Simulation summary

Z-phase TaCrN in P4/nmm, (100) surface, 12.0 Å film by r2SCAN => specific surface energy 3.6 J m-2
Mg2TaN3 in C2/m, No. 12, (010)-oriented surface, film 9.2 angstroms in thickness by r2SCAN => avg. NN distance r_NN 2.042 Å, distance between the top and bottom atomic planes of the slab 7.912 Å, minimum interatomic distance 1.978 Å
Ag2ZnSiO4 in I-4, No. 82, (100)-oriented surface, film 12.4 angstroms in thickness by MS0 => ionization potential (IP) 6.3 eV
In3NAsSb in Cm, No. 8 by HSE06 (remark: doubtful: it includes the strain energy of another functional's geometry) => formation energy from the elements 0.0 eV/atom
Pd2ZnIn in Fm-3m, No. 225, (110)-oriented surface, film 4.4 angstroms in thickness by MACE-MPA-0 (machine-learned potential) => specific surface energy 0.8 J m-2
Rh3Al4 in R-3m, No. 166, (0001)-oriented surface, film 13.4 angstroms in thickness by WC => density of states within about 0.2 eV of the Fermi energy 0.474 states/eV per atom
NbTi5C6 in P-3m1, neutral C vacancy (site 2 of 3), 48-atom cell by r2SCAN => average outward relaxation of the first-neighbor shell around the defect 0.081 Å, displacement d_max of the most displaced host atom 0.088 Å
VSnS2Se2 in Pm, No. 6, sheet, 2 ML by LDA (remark: doubtful) => vacuum work function 5.9 eV
WMo2S5Te in Cm, No. 8, sheet, 3 ML by vdW-DF-cx (remark: doubtful: the gap is so narrow that the bands may be crossed or inverted) => theoretical E_g 0.0 eV
Cu4Ga3AlO8 in P-3m1, N substituting for O (site 1 of 4), 3.12% N by r2SCAN+D3(BJ)-ATM => net magnetic moment of the simulation cell (spin only) 1 μ_B, maximum local spin moment 0.174 μ_B
Y3AuZn2 in P4/mmm, No. 123 by PBEsol => atomic volume 22 Å³/atom
Zr2CuZn6, (0001) film, slab thickness of about 11 Å, indexed in the ordered cell, Zn atoms nearest the surface replaced with Hg by HSE06 => vacuum work function 4.5 eV